Simulation summary

Crystal & System & Functional & Strain-induced change in total energy [meV per atom] & Average in-plane stress (σxx + σyy)/2 (tensile > 0) [GPa] \\
\hline
α-AgGaO2 & -2% biaxial strain in the (0001) plane & vdW-DF-C09 & 9.487 & -6.547 \\